Computed values

Crystal & System & Functional & Remark & r(C-H) [Å] & d_C-C [Å] & Height above the topmost non-hydrogen atom of the adsorbate-free surface [Å] \\
\hline
dried amorphous SiO2, with strained, exposed Si and 1.4 free OH per nm² & C atom (bonded to 3 H and C) of intact adsorbed BuPO3H2, coverage 0.69 per nm² & r2SCAN+rVV10 & one small patch, and a learned potential made the glass; the surface is metastable, as it has a lower form; at best metastable, as a reacted form is lower & 1.09 & 1.52 & 2.8 \\